Computed values

At the LDA level, GeBiSbTe4 [R3m, #160] (under biaxial strain of +2% in the (0001) plane, other dimensions fixed) (remark: doubtful) shows a density of states within about 0.2 eV of the Fermi level of 0.184 states/eV per atom.

According to GGA-PBEsol, epsilon-Ti2N [P42/mnm] has a density of states within about 0.2 eV of the Fermi level of 0.501 states/eV per atom.

At the GGA-PBE level, ferrous selenide (FeSe) [P6_3/mmc, #194] (fixed FeS cell) shows a density of states within about 0.2 eV of the Fermi level of 0.891 states/eV per atom, a mean Fermi velocity of 3.256 10⁵ m/s and a largest spin moment on one atom of 0.000 μB.

At the GGA-PBEsol level, Co2Ag [I4/mcm, #140] (fixed Co2Cu cell) shows a density of states within about 0.2 eV of the Fermi level of 0.972 states/eV per atom, a spin polarisation near the Fermi level of -69.40 % and a largest spin moment on one atom of 1.589 μB.